DFT results

compound	case	method	remark	binding energy (positive if bound) relative to interstitial H 5.4 Å into the amorphous HfO2 (Fermi level at the VBM of monolayer MoS2) [eV]	binding energy (positive if bound) relative to interstitial H 5.4 Å into the amorphous HfO2 (Fermi level at mid-gap of monolayer MoS2) [eV]	binding energy (positive if bound) relative to interstitial H 5.4 Å into the amorphous HfO2 (Fermi level at the CBM of monolayer MoS2) [eV]
an O dangling bond (backed by one Hf) with added H near the interface of amorphous HfO2 on monolayer MoS2	2.0 Å into the amorphous HfO2 from interface 1	HSE06+D3(BJ)	one site in one model; a lower structure may be missing; not checked against measurements	-0.55	1.22	1.22